DFT results

When LuSrBaAsO6 in F-43m is calculated with BLYP (remark: doubtful: the cell and its end members may not have kept one structure), the ΔH_mix relative to Ba2LuAsO6 (Fm-3m) and Sr2LuAsO6 (Fm-3m) is 5.478 meV per atom.